First-principles data

* Al(N(CH3)2)2(dmap) adsorbed on Al-terminated Ni2Al3(10-11), dmap: 1-dimethylamino-2-propoxide: detailed balance with unit sticking on r2SCAN+rVV10//rev-vdW-DF2 (remark: the same calculation in rev-vdW-DF2 missed its lab check on binding energies) log10 of the desorption rate constant in s⁻¹ (200 °C) -12.5, log10 of the desorption rate constant in s⁻¹ (300 °C) -6.8, log10 of the desorption rate constant in s⁻¹ (400 °C) -2.8